Within DFT-r2SCAN, the (010) surface plane of monoclinic CsZnInP2 (C2/m) (4.2 Å film) is found to have an electron affinity of 2.34 eV.

The (101) surface plane of tetragonal Li6S2Se (I4/mmm) (7.9 Å film) was studied in DFT-HSE06, where its electron affinity equals 1.42 eV.

The (110) surface plane of orthorhombic Zn2CdS3 (Cmc2_1) (11.7 Å film) was studied in DFT-PBEsol, where its electron affinity equals 3.93 eV.

A sheet of Zr2SSe2Te (Cm) (1 layer) was studied in TM (remark: doubtful), where its electron affinity equals 5.08 eV.

Within DFT-r2SCAN, a freestanding sheet of AlSCl (remark: doubtful) is found to have an electron affinity of 4.14 eV.

Within HSE12s, the (11-20) surface plane of rhombohedral MgCd4S5 (R3m) (8.2 Å film) is found to have an electron affinity of 3.81 eV.

Within r²SCAN+rVV10, a lead substitutional on indium in a sheet of InGaTe2 (1 in 9) (remark: doubtful) is found to have an electron affinity of 4.40 eV.

A freestanding sheet of orthorhombic Te2SeO7 (Pmn2_1) (1 layer) was studied in HSE06+D3(BJ), where its electron affinity equals 4.57 eV.